Computed values

Formula; System; Method; Remark; Result
Cl-terminated Si(100)-(2×1) (one Cl per dimer atom); etch step (*Si)2(*SiCl)Si• + NF3(g) → (*Si)2(*SiCl)SiF + NF2(g) (the dangling bond taking F from NF3), computational cell spanning 1.18 nm² in the surface plane; HSE06-D3(BJ)//r2SCAN+rVV10 with a CCSD(T) cluster correction; "this method missed its lab check on barriers; semilocal DFT tends to lower or remove radicals' barriers"; "forward barrier from the adsorbed state 0.38 eV; transition-state energy minus the sum of the isolated reactant energies 0.25 eV; reverse activation barrier with respect to the adsorbed final state 3.63 eV; ΔE_overall (maximum of later-state minus earlier-state energy, incl. desorption) 0.38 eV"
α-cristobalite SiO2(101) with 4.9 single silanols per nm²; reaction O-H* + SiH4 → O-SiH3* + H2 (first ligand exchange), 1.63 nm² cell; RPBE//r2SCAN+rVV10; r2SCAN+rVV10 missed its lab check on barriers; "E_a (relative to the adsorbed state) 1.69 eV; ΔE‡ measured from the infinitely separated reactants 1.81 eV; E_b,rev referenced to the adsorbed products 2.39 eV; ΔE‡_overall, largest rise from any state to a subsequent one, desorption step included 1.81 eV"